First-principles data

half-Heusler ScNiBi (F-43m) was studied in r2SCAN+rVV10, where its average electron effective mass equals 0.73 m_0.
Within HSE06 with spin-orbit coupling where it matters, over all directions, CaCrO4 (I41/amd) is found to have an average electron effective mass of 1.38 m_0.
Within HSE06 with spin-orbit coupling where it matters, over all directions, rhombohedral Sc₆TeO₁₂ (R3̄, No. 148) is found to have an average electron effective mass of 1.99 m_0.
Within HSE06 with spin-orbit coupling where it matters, over all directions, orthorhombic Zn₂AlO₂N (Cmc2₁, No. 36) is found to have an average electron effective mass of 0.30 m_0.